gaseous Sn(SiH3)3 (name: tris(silyl)tin) was studied in ωB97M-V//ωB97X-D3(BJ), where its E(cation//cation) − E(cation//neutral) equals -0.65 eV and its change in anion energy upon geometry optimization from the neutral structure equals -0.79 eV. Within ωB97M-V//ωB97X-D3(BJ), gaseous SnH2(tBu) (name: (tert-butyl)dihydridotin) is found to have an E(cation//cation) − E(cation//neutral) of -0.75 eV and a change in anion energy upon geometry optimization from the neutral structure of -0.54 eV. gaseous BMeBr2 (name: dibromo(methyl)borane) was studied in ωB97M-V//ωB97X-D3(BJ), where its E(cation//cation) − E(cation//neutral) equals -0.44 eV. gaseous NbCl4 (name: niobium tetrachloride) was studied in ωB97M-V//ωB97X-D3(BJ), where its E(cation//cation) − E(cation//neutral) equals -0.29 eV and its change in anion energy upon geometry optimization from the neutral structure equals -0.45 eV. Within ωB97M-V//ωB97X-D3(BJ), gaseous InH2Cl (name: chlorodihydridoindium) is found to have an E(cation//cation) − E(cation//neutral) of -0.40 eV and a change in anion energy upon geometry optimization from the neutral structure of -0.62 eV. gaseous B(SH)2 (name: bis(sulfanyl)boron) was studied in ωB97M-V//ωB97X-D3(BJ), where its E(cation//cation) − E(cation//neutral) equals -1.14 eV and its change in anion energy upon geometry optimization from the neutral structure equals -0.52 eV. Within ωB97M-V//ωB97X-D3(BJ), gaseous GaHMe (name: hydrido(methyl)gallium) is found to have an E(cation//cation) − E(cation//neutral) of -1.10 eV and a change in anion energy upon geometry optimization from the neutral structure of -0.39 eV. gaseous GaH(OH) (name: hydrido(hydroxo)gallium) was studied in ωB97M-V//ωB97X-D3(BJ), where its E(cation//cation) − E(cation//neutral) equals -1.08 eV and its change in anion energy upon geometry optimization from the neutral structure equals -0.38 eV.